[DFT-r2SCAN] monoclinic Zr₃Nb₂N₅ (C2/m): minimum interatomic distance = 2.203 Å
[r2SCAN-L] monoclinic Pd₅CuGa₆ (C2/m): mean density of states in a window of roughly ±0.4 eV centred on EF = 0.296 states/eV per atom
[DFT-HSE06] tetragonal CeCuOS (P4/nmm), (1 0 0) surface, t_film = 3.8 Å: largest local spin magnetic moment μ_spin = 0.900 μB
[DFT-HSE06] HP2-SiS2 (P21/c), Au substituting for Si (site 3 of 3), 1 in 12: computed width of the largest electronic gap close to EF = 2.647 eV, computed energy of the lowest unoccupied state relative to the highest occupied state = 0.804 eV, total magnetization of the cell = 1 μB, largest local spin magnetic moment μ_spin = 0.243 μB
[r2SCAN+rVV10] FeSO4 (Pmn21), neutral O vacancy (site 2 of 3), 24-atom cell, from the pure elements (remark: not the ground state; doubtful: it includes the strain energy of another functional's geometry): E_form = 2.79 eV
[DFT-r2SCAN] tetragonal Ca₄PdAg (P4/mcc): atomic volume = 29.4 A^3/atom
[DFT-HSE06] triclinic InGa₂As₂Sb (P1): atomic volume = 26.6 A^3/atom
[OFR2] monoclinic In₂Al₆As₆BiSb (Cm) (remark: doubtful: it includes the strain energy of another functional's geometry): ΔHf = -0.33 eV per atom
[DFT-PBEsol] In₄Se₃S, neutral In-site vacancy (site 3 of 8) in a sheet, calculated in a cell of 32 atoms (remark: doubtful): work function = 5.59 eV
[r2SCAN+SOC] Ta2Mo5 (R-3m), (0001) surface, 12.8 Å film: mean density of states in a window of roughly ±0.2 eV centred on EF = 0.559 states/eV per atom
[DFT (LDA)] monoclinic KCl₂ (C2/m), (0 1 0) surface, t_film = 10.8 Å: ionisation energy = 5.79 eV
[DFT-HSE06] tetragonal AgIn₅ (P4/mmm), (1 1 0) surface, t_film = 6.9 Å: computed Eg = 0.00 eV
[DFT-r2SCAN] NbAl5 (C2/c): unit-cell parameter a = 8.665 Å, lattice parameter b = 5.000 Å, cell length c = 9.315 Å
[DD-r2SCANH] rhombohedral CsCdN₃O₆ (R3): computed width of the largest electronic gap close to EF = 6.515 eV, computed energy of the lowest unoccupied state relative to the highest occupied state = 6.515 eV
[mBEEF] monoclinic InGa₄As₄Sb (Cm), neutral In-on-As antisite defect (site 2 of 4), 30 atoms per supercell, pure elements as reference (remark: doubtful: it includes the strain energy of another functional's geometry): E_form = 2.41 eV
[sX-LDA] trigonal KPtO₆I (P312): computed lowest direct bandgap = 3.935 eV